InGaZnO4 in the amorphous phase, O atom (bonded to 1 In, 1 Ga and 1 Zn; to 2 In, 1 Ga and 1 Zn without the defect; 3.12 Å from the defect) at an O vacancy (charge 0; the missing O was bonded to 2 In, 1 Ga and 1 Zn; nearest metals In at 1.9 Å, Zn at 2.0 Å, Ga at 2.0 Å, In at 2.1 Å and Zn at 3.3 Å) by r2SCAN (remark: such values missed their lab check; a learned potential made the glass) => C_Q (e²qQ/h) of ¹⁷O 4.65 MHz, asymmetry parameter η of the electric field gradient tensor 0.52